Simulation summary

* CaMg₅Sb₄ (space group P3̄m1): r2SCAN+rVV10 net magnetization 0.00 μB/atom
* Zr₅Si₃C (space group P6₃/mcm): r2SCAN meta-GGA net magnetization 0.00 μB/atom